At the r²SCAN level, Ag segregated at the Σ3 (112)[1-10] symmetric tilt grain boundary in fcc Cu (substituting on the most compressed Cu site, one solute atom per 0.63 nm²) (remark: this method missed its lab check) shows a segregation energy ΔE_seg from a bulk Cu substitutional site (negative if bound) of 0.22 eV.